{"compound": "GeSiO4", "space_group": "Pmn2_1", "system": "+3% shear strain between [001] and [100]", "method": "DFT-LDA", "electron effective mass [m_e]": 0.39}
{"compound": "GeSnS2Se2", "system": "isolated sheet, +2.4% biaxial strain in its plane", "method": "GGA-PBE", "electron effective mass [m_e]": 0.32}
{"compound": "SnSi7C8", "space_group": "P3m1", "method": "GGA-PBE", "electron effective mass [m_e]": 0.38}
{"compound": "Sc2InGaN4", "space_group": "Pmm2", "system": "+1% biaxial strain in the (001) plane", "method": "SCAN", "electron effective mass [m_e]": 0.32}
{"compound": "BaPbTiSnO6", "space_group": "P42/mmc", "system": "-2.4% uniaxial strain along [001]", "method": "GGA-PBE", "electron effective mass [m_e]": 0.90}
{"compound": "TiZrO4", "space_group": "R-3m", "system": "at 10 GPa", "method": "DFT-LDA", "electron effective mass [m_e]": 1.46}
{"compound": "InS", "space_group": "C2/m", "system": "+0.5% biaxial strain in the (001) plane", "method": "PBE+D3(BJ)", "electron effective mass [m_e]": 0.27, "measured": "unstrained InS (orthorhombic, Pnnm): electron mass = 0.4 m_e"}
{"compound": "ZrSnSe4", "space_group": "P-3m1", "system": "+1.2% biaxial strain in the (0001) plane", "method": "PBE+D3(BJ)", "remark": "doubtful: the gap is so narrow that the bands may be inverted", "electron effective mass [m_e]": 0.47}
{"compound": "K2Si2O5", "space_group": "I41/a", "system": "+2% biaxial strain in the (110) plane, other dimensions held", "method": "PBE+D3", "electron effective mass [m_e]": 0.51}
{"compound": "PbHfO3", "space_group": "Pbam", "method": "GGA-PBE", "electron effective mass [m_e]": 0.34}
{"compound": "TaO2F", "space_group": "P4_2/mmc", "method": "mBJ", "electron effective mass [m_e]": 0.77}
{"compound": "Hf2Zr3O10", "space_group": "C2/m", "method": "GGA-PBE", "electron effective mass [m_e]": 0.91}